Computed values

We ran PBE0@PBE on the (010) surface of LaTaO4 (C2/c) (5.7 Å film) (remark: doubtful) and found that its CBM depth below vacuum is 0.84 eV.
We ran LDA on Ca₂IP(112̄0) surface (R3̄m, No. 166) (8.6 Å thin film) and found that its CBM depth below vacuum is 2.72 eV.
We ran HSE06+D3(BJ) on BaMg₂Sb₂(101̄1) surface (P3̄m1, No. 164) (14.9 Å thin film) and found that its CBM depth below vacuum is 3.62 eV.
When a nanosheet of SSeW (R3m, No. 160) (2 ML) is calculated with MS2 (remark: doubtful), the CBM depth below vacuum is 4.78 eV.
When MgO₂Zn(101̄0) surface (R3̄m, No. 166) (3.5 Å thin film) is calculated with GGA-PBE, the CBM depth below vacuum is 4.05 eV.
We ran HSE06@PBE on a nanosheet of Ga₂In₂Se₃Te (Pm, No. 6) (2 ML) (remark: doubtful) and found that its CBM depth below vacuum is 3.99 eV.
We ran GGA-PBEsol on the (010) surface of Sn2SiGe3 (Cm) (6.3 Å film, hydrogen-capped) and found that its CBM depth below vacuum is 3.47 eV.
When CdMgTe₂(112̄0) surface (P3m1, No. 156) (11.4 Å thin film) is calculated with LDA, the CBM depth below vacuum is 3.71 eV.
We ran GGA-PBE on a nanosheet of BiSbSeTe₂ (remark: doubtful) and found that its CBM depth below vacuum is 4.51 eV.
We ran PBE+D3(BJ) on a neutral Te vacancy (next to 3 Sb and 3 Sn) in a sheet of SnBiSbTe4 (28-atom cell) and found that its CBM depth below vacuum is 4.15 eV.
We ran GGA-PBEsol on rhombohedral bismuth(0001) surface (R3̄m, No. 166) (3.9 Å thin film) and found that its CBM depth below vacuum is 4.22 eV.
We ran HSE06@PBE on tetragonal germanium dioxide(100) surface (4.4 Å thin film) and found that its CBM depth below vacuum is 5.63 eV.
We ran PBE+D4 on the (10-10) surface of KTlCl2 (P-3m1) (3.7 Å film) and found that its CBM depth below vacuum is 2.39 eV.
When a nanosheet of Al₂SSe (P3m1, No. 156) (4 ML) is calculated with PBEsol+D3(BJ) (remark: doubtful), the CBM depth below vacuum is 4.24 eV.
We ran PBE+U on the (110) surface of VNbO4 (I41md) (4.7 Å film) and found that its CBM depth below vacuum is 4.70 eV.
When a sheet of MnC2O6 (P21/c) (1 layer) is calculated with LDA+U, the CBM depth below vacuum is 7.07 eV.